Formula & System & Theory & Ionization energy [eV] \\
\hline
Pt1 Se1 Sn1 & thin (100)-oriented layer, thickness ~9 Å, Si replacing the outermost Sn atoms & HISS & 5.31 \\